With r²SCAN+rVV10, we obtain for orthorhombic Ac$_{3}$PbTe$_{2}$ (Immm) a Pb 6s electron count per atom (filled states) of 1.4, a DOS-weighted average of E − E$_{F}$ over occupied Pb 6s states of -8.44 eV, a Pb 6p electron count per atom (filled states) of 3.1, a DOS-weighted average of E − E$_{F}$ over occupied Pb 6p states of -1.55 eV, an Ac 6d electron count per atom (filled states) of 2.1 and an Ac 5f electron count per atom (filled states) of 0.3.